First-principles data

V2B3 [#63], single-crystalline, (110) top surface, I ∥ [001], specularity parameter p = 0 at all surfaces by r2SCAN + a Boltzmann size-effect model (remark: not checked against measurements; its bulk resistivity comes from a calculation that missed its lab check) → film resistivity ρ at t = 5 nm, T = 295 K 19.8 μΩ cm, film resistivity ρ at t = 10 nm, T = 295 K 15.2 μΩ cm, film resistivity ρ at t = 20 nm, T = 295 K 12.7 μΩ cm
B2 AuMg, no grain boundaries, completely diffuse surface scattering, orientation average by r2SCAN+SOC + a Boltzmann size-effect model (remark: not checked against measurements; its bulk resistivity comes from a calculation that missed its lab check) → film resistivity ρ at t = 5 nm, T = 295 K 15.7 μΩ cm, film resistivity ρ at t = 10 nm, T = 295 K 11.5 μΩ cm, film resistivity ρ at t = 20 nm, T = 295 K 9.21 μΩ cm, film resistivity ρ at t = 50 nm, T = 295 K 7.85 μΩ cm
L21 InCu2Sc, (111) single crystal, in-plane transport perpendicular to [10-1], fully diffuse surface scattering (p = 0) by r2SCAN + a Boltzmann size-effect model (remark: not checked against measurements; its bulk resistivity comes from a calculation that missed its lab check) → film resistivity ρ at t = 5 nm, T = 295 K 31.4 μΩ cm, film resistivity ρ at t = 10 nm, T = 295 K 22.6 μΩ cm, film resistivity ρ at t = 20 nm, T = 295 K 18.0 μΩ cm
L12 Rh3Sc, no grain boundaries, completely diffuse surface scattering, orientation average by PBEsol + a Boltzmann size-effect model (remark: not checked against measurements; its bulk resistivity comes from a calculation that missed its lab check) → film resistivity ρ at t = 5 nm, T = 295 K 21.2 μΩ cm, film resistivity ρ at t = 10 nm, T = 295 K 17.5 μΩ cm, film resistivity ρ at t = 20 nm, T = 295 K 15.6 μΩ cm, film resistivity ρ at t = 50 nm, T = 295 K 14.5 μΩ cm
D8m W5Si3, no grain boundaries, completely diffuse surface scattering, orientation average by r2SCAN + a Boltzmann size-effect model (remark: not checked against measurements; its bulk resistivity comes from a calculation that missed its lab check) → film resistivity ρ at t = 5 nm, T = 295 K 63.6 μΩ cm, film resistivity ρ at t = 10 nm, T = 295 K 55.4 μΩ cm, film resistivity ρ at t = 20 nm, T = 295 K 51.4 μΩ cm, film resistivity ρ at t = 50 nm, T = 295 K 49.3 μΩ cm
Rh2As [#225], single-crystalline, (111) top surface, I ∥ [10-1], specularity parameter p = 0 at all surfaces by r2SCAN + a Boltzmann size-effect model (remark: not checked against measurements; its bulk resistivity comes from a calculation that missed its lab check) → film resistivity ρ at t = 5 nm, T = 295 K 13.2 μΩ cm, film resistivity ρ at t = 10 nm, T = 295 K 9.16 μΩ cm, film resistivity ρ at t = 20 nm, T = 295 K 6.85 μΩ cm
ScGe2 [#63], single-crystalline, (110) top surface, I ∥ [001], specularity parameter p = 0 at all surfaces by r2SCAN + a Boltzmann size-effect model (remark: not checked against measurements; its bulk resistivity comes from a calculation that missed its lab check) → film resistivity ρ at t = 5 nm, T = 295 K 23.7 μΩ cm, film resistivity ρ at t = 10 nm, T = 295 K 18.5 μΩ cm, film resistivity ρ at t = 20 nm, T = 295 K 15.7 μΩ cm
NiAs-type SnIr, single-crystalline, (10-10) top surface, I ∥ [-12-10], specularity parameter p = 0 at all surfaces by r2SCAN + a Boltzmann size-effect model (remark: not checked against measurements; its bulk resistivity comes from a calculation that missed its lab check) → film resistivity ρ at t = 5 nm, T = 295 K 19.2 μΩ cm, film resistivity ρ at t = 10 nm, T = 295 K 13.8 μΩ cm, film resistivity ρ at t = 20 nm, T = 295 K 10.8 μΩ cm